Simulation summary

Calculations on a C atom (in C6H15O3Si; bonded to 3 H and C; one of 3 alike) of reacted Si(OEt)4 (split into C6H15O3Si (on Mo and O) and C2H5O (on Mo)) on Mo(110) surface with a 1/2 ML (2×1) oxygen overlayer in threefold sites (θ = 0.89 nm⁻²) with PBEsol ΔSCF on r2SCAN+rVV10 geometries (remark: not checked against measurements; other products may be lower; the hole is probably overscreened in this small cell; a charge-transfer final state, so the main line may lie higher) yield a core-level C 1s binding-energy shift (relative to C bonded to 3 H and C in gaseous Si(OEt)4, after adding the adsorbate-free surface's work function) of 0.36 eV.
Calculations on one Na atom on free-standing pristine monolayer 1T-PtS2 (where it lands) with r2SCAN+rVV10 (remark: the spin state depends on the k-mesh) yield a Hirshfeld magnetic moment of Na of 0.04 Bohr magnetons and a M_tot of 1 Bohr magnetons.
With PBEsol ΔSCF on r2SCAN+rVV10 geometries, we obtain for a surface O atom (bonded to 2 Zr, and to Hf of the adsorbate; 0.1 Å below the adsorbate-free surface's top heavy atom; one of 2 alike) beside the adsorbed product of the step HfCl3* → HfCl2* + Cl* (earlier: HfCl4 dissociates at its bond to Cl) on bare monoclinic ZrO2(-111) (coverage 0.75 per nm²) (remark: its lab check passed, but had no case like this; the product may have lower forms) an O 1s binding energy (referenced to the vacuum level of the adsorbate-free surface, calibrated to one measured line) of 535.50 eV and an O 1s binding energy shift relative to the substrate peak of 0.16 eV.
Calculations on Si on N's site in wurtzite GaN (P63mc) (charge 0, Cs but nearly C3v symmetry, local vibrational mode: the 2nd highest of 3, in a phonon gap) with RPBE at r2SCAN's lattice (remark: its lab check passed, but had no case like this) yield a harmonic frequency ω of 443 1/cm.
Calculations on the reaction MoO2Cl2 → MoO2Cl2* (between the inhibitors) at a full inhibitor layer of (dimethylamino)trimethylsilane (bound by SiMe3(NMe2) → SiC5H14N* + ½ H2; 1.9 per nm²) on bare Ru(0001) (1.57 nm² cell) with rev-vdW-DF2//r2SCAN+rVV10 (remark: not checked against measurements; the inhibitors move aside, over an unknown barrier) yield a reaction energy to the adsorbed products, relative to the separated reactants of -2.13 eV.
Calculations on the W/W2B/W sandwich with bcc (110) leads and ~10 Å of melt-quenched W2B (arithmetic mean of 3 small samples, bottom-up order, close-packed directions of the two crystals parallel) with r2SCAN (remark: this method missed its lab check; a learned potential made the glass; the film has reacted with the leads; it has moments that may be an artifact) yield a W_sep (rigid) at the weakest rigid cut of 6.41 J m⁻² and a relaxed W_sep at the weakest rigid cut of 5.29 J m⁻².
With HISS + transition-state theory with r2SCAN prefactors, we obtain for an interstitial H2 molecule in 5:1:6 amorphous In-Ga-Zn oxide (ratio In:Ga:Zn) (sites beside voids, averaged) (remark: a learned potential made the glass; not checked against measurements) a log10 k, k in s⁻¹, for the lowest-barrier conversion H2 → one H on metal + one hydroxyl, charge state 0, 100 °C of 6.0, a log10 k, k in s⁻¹, for the lowest-barrier conversion H2 → one H on metal + one hydroxyl, charge state 0, 250 °C of 7.8 and a log10 k, k in s⁻¹, for the lowest-barrier conversion H2 → one H on metal + one hydroxyl, charge state 0, 400 °C of 8.7.
Calculations on the reaction [C4H10N]* + Ru(tmm)(CO)3 → [C4H10N]Ru(tmm)(CO)2* + CO (Ru(tmm)(CO)3 = tricarbonyl(trimethylenemethane)ruthenium) at a full inhibitor layer of butylamine (bound by BuNH2 → C4H10N* + ½ H2; 5.6 per nm²) on bare TiN(100) (1.78 nm² cell, gas at 10 Pa) with transition-state theory on r2SCAN+rVV10 (remark: not checked against measurements; from a constrained structure, not a true saddle; with estimated vibrations) yield a log10 of the reaction probability at 250 °C of -39.0.
Calculations on the gas-phase ion-pair formation e⁻ + InMe3(SMe2) → InMe3⁻ + Me2S⁺ + e⁻ with PBE0-D3(BJ)//ωB97X-D3(BJ) (remark: not checked against measurements) yield a thermochemical threshold at 0 K of 8.77 eV.
Calculations on the gas-phase reaction SiI(CH3)3 → SiI(CH3)2 + CH3 with CCSD(T)//PBE0-D3(BJ) (remark: not checked against measurements) yield a molar reaction enthalpy at 298 K of 378.9 kJ/mol.
With HSE06//r2SCAN+rVV10, we obtain for a restructured surface of fluorine-containing amorphous Al2O3 following exchange of 1.8 oxygen atoms per nm² for 2 F apiece (surface unit cell of 1.11 nm²) (remark: a rebuilt layer, which a real surface needn't reach; one patch of a glass that a learned potential made) an energy of the highest occupied electronic state in the slab's upper half, with the vacuum level at zero of -9.93 eV and a CBM of the slab's upper half vs. vacuum of -3.42 eV.
Calculations on the yttrium–hafnium neutral-atom pair in isolation (lowest electronic state found, relative to the separated-atom limit) with scalar-relativistic MP2 (remark: not checked against measurements; lacks spin-orbit coupling, which matters here; far from CCSD(T), as second order isn't enough) yield a pair potential V(r) at r = 1.6 Å of 14.12 eV.